RuAsSe [#14] by r²SCAN => electron effective mass m* 1.35 m_e